First-principles data

A surface Hf atom (bonded to 6 O; 1.7 Å below the adsorbate-free surface's top heavy atom) beside reacted O3 (split into HO2 (with H from the slab, on Hf) and H2NO (with NH2 from the slab, with no bond to the surface)) on aminated monoclinic HfO2(001) with 3.8 × 10¹⁴ cm⁻² bridging NH2 and 3.8 × 10¹⁴ cm⁻² bridging OH (surface coverage 0.95 nm⁻²) was studied in HSE06 ΔSCF on r2SCAN+rVV10 geometries (remark: its lab check passed, but had no case like this; the surface is metastable, as it has a lower form; other products may be lower; less sure for a transition metal in a compound), where its ΔBE(Hf 4f7/2) vs. the substrate peak equals 0.06 eV.